Computed values

Q: What does DFT-r2SCAN give for Dy2PdCu (P21/m, no. 11)?
A: The lowest principal value of ρ_e-ph at 300 K from the r2SCAN functional is 17.57 μΩ-cm.

Task: estimate the DFT-r2SCAN result for Sc2IrGa (Fm-3m, no. 225).
Answer: lowest principal value of ρ_e-ph at 300 K from the r2SCAN functional 28.54 μΩ-cm, ρ_max/ρ_min over crystal directions in r2SCAN 1.00, phonon-limited resistivity at 77 K from the Ziman formula (r2SCAN) 5.79 μΩ-cm, temperature coefficient of the phonon-limited resistivity at 300 K 0.349 % per K, r2SCAN Drude scattering time τ at 300 K 8.8 fs and r2SCAN plasma frequency 4.41 eV

Q: What does DFT-r2SCAN give for Ho4HfIr5 (P4/mmm, no. 123)?
A: The lowest principal value of ρ_e-ph at 300 K from the r2SCAN functional is 6.63 μΩ-cm.

Q: What does DFT-r2SCAN give for Heusler YAu2In (Fm-3m)?
A: The lowest principal value of ρ_e-ph at 300 K from the r2SCAN functional is 20.98 μΩ-cm, the ρ_max/ρ_min over crystal directions in r2SCAN is 1.00, the phonon-limited resistivity at 77 K from the Ziman formula (r2SCAN) is 4.82 μΩ-cm, the temperature coefficient of resistivity (TCR) due to electron-phonon scattering at 300 K, calculated with r2SCAN is 0.339 % per K, the r2SCAN Drude scattering time τ at 300 K is 5.7 fs and the r2SCAN plasma frequency is 6.40 eV.

Q: What does DFT-r2SCAN give for ScPtZn (Cmcm, no. 63)?
A: The lowest principal value of ρ_e-ph at 300 K from the r2SCAN functional is 9.07 μΩ-cm.

Task: estimate the DFT-r2SCAN result for Zr4BN (Imma, no. 74).
Answer: lowest principal value of ρ_e-ph at 300 K from the r2SCAN functional 27.34 μΩ-cm

Q: What does DFT-r2SCAN give for LaIrCu (Imma, no. 74)?
A: The lowest principal value of ρ_e-ph at 300 K from the r2SCAN functional is 41.39 μΩ-cm, the ρ_max/ρ_min over crystal directions in r2SCAN is 1.31, the phonon-limited resistivity at 77 K from the Ziman formula (r2SCAN) is 9.88 μΩ-cm, the temperature coefficient of resistivity (TCR) due to electron-phonon scattering at 300 K, calculated with r2SCAN is 0.343 % per K, the r2SCAN Drude scattering time τ at 300 K is 9.8 fs and the r2SCAN plasma frequency is 3.27 eV.